{"formula": "Ag1 F12 Nb2", "sg": "#2", "xc": "r²SCAN+rVV10 and HSE06", "maximum polar-mode LO frequency ω_LO [cm⁻¹]": 757}
{"formula": "As2 Cd1 Sr2", "sg": "#36", "xc": "r²SCAN and r²SCAN+rVV10", "maximum polar-mode LO frequency ω_LO [cm⁻¹]": 213}
{"formula": "O4 S1 Sn1", "sg": "#62", "xc": "r²SCAN and r²SCAN+rVV10", "maximum polar-mode LO frequency ω_LO [cm⁻¹]": 1245}
{"formula": "Au1 Pb4 Rb3", "sg": "#59", "xc": "r2SCAN meta-GGA", "maximum polar-mode LO frequency ω_LO [cm⁻¹]": 127}
{"formula": "Al1 Bi1 Hf2 Ni2", "sg": "#122", "xc": "r2SCAN meta-GGA", "maximum polar-mode LO frequency ω_LO [cm⁻¹]": 315}
{"formula": "NaGdSe2", "sg": "R-3m", "xc": "r²SCAN+rVV10 and HSE06", "maximum polar-mode LO frequency ω_LO [cm⁻¹]": 221}
{"formula": "Cu1 Lu3 O6", "sg": "#2", "xc": "r2SCAN meta-GGA", "maximum polar-mode LO frequency ω_LO [cm⁻¹]": 663}
{"formula": "Bi1 S6 Sb3", "sg": "#11", "xc": "r²SCAN and r²SCAN+rVV10", "maximum polar-mode LO frequency ω_LO [cm⁻¹]": 348}
{"formula": "BaSn(PO4)2", "sg": "P-3", "xc": "r2SCAN meta-GGA", "maximum polar-mode LO frequency ω_LO [cm⁻¹]": 1179}
{"formula": "orthorhombic Ba2SiO4", "xc": "r2SCAN meta-GGA", "maximum polar-mode LO frequency ω_LO [cm⁻¹]": 979}
{"formula": "Ba1 Ga4 O7", "sg": "#31", "xc": "r2SCAN meta-GGA", "maximum polar-mode LO frequency ω_LO [cm⁻¹]": 797}
{"formula": "Zn3BeTe4", "sg": "I-42m", "xc": "r²SCAN and r²SCAN+rVV10", "maximum polar-mode LO frequency ω_LO [cm⁻¹]": 448}
{"formula": "C2 Mn1 O6 Sr1", "sg": "#148", "xc": "r²SCAN+U and HSE06", "maximum polar-mode LO frequency ω_LO [cm⁻¹]": 1561}
{"formula": "Mn1 O1 Se6 Y4", "sg": "#186", "xc": "r²SCAN and PBEsol+U", "maximum polar-mode LO frequency ω_LO [cm⁻¹]": 424}
{"formula": "O6 Sr1 Te1 Zr1", "sg": "#149", "xc": "r2SCAN meta-GGA", "maximum polar-mode LO frequency ω_LO [cm⁻¹]": 719}
{"formula": "Zr(C2O4)(OH)2", "sg": "#15", "xc": "r2SCAN meta-GGA", "maximum polar-mode LO frequency ω_LO [cm⁻¹]": 3598}